DFT results

Crystal & Case & Method & Result \\
\hline
splitting of the cyclic adsorbate CH(O)CHCHCHCHCH into adsorbed C$_{6}$H$_{6}$ and one oxygen adatom on the (211) face of rhodium & - & harmonic transition-state theory on RPBE//rev-vdW-DF2 & 200 °C forward rate constant, log10(k/s⁻¹) 6.0; 300 °C forward rate constant, log10(k/s⁻¹) 7.3; 400 °C forward rate constant, log10(k/s⁻¹) 8.2; log10 of the reverse rate coefficient in s⁻¹ per surface site at 300 °C, for unit coverages of the reacting species -4.4 \\
AlMe2Cl adsorbed on bare Ni(111) & coverage 1.20 per nm², reacted: split into AlCH3Cl (on Ni) and CH3 (on Ni), 1 Al-C bond opened & rev-vdW-DF2 & d$_{min}$(Al_ads-Ni_surf) 2.38 angstrom \\